Within RPBE, Si grain-boundary diffusion in the (11$\bar{2}$3)[1$\bar{1}$00] symmetric tilt GB of HCP Ru (remark: the same calculation in r2SCAN missed its lab check) is found to have an energy change on segregation from the lowest-energy site in bulk Ru (negative if energetically favourable) of -0.97 eV.